Computed values

Formula; Space group; Case; Functional; Maximum first-shell Hg–neighbour separation r_max [angstrom]; Volumetric strain [%]
Mo-Hg-Pb compound Mo4HgPb; C2/m; at 6 GPa; DFT-PBEsol; 3.295; -3.027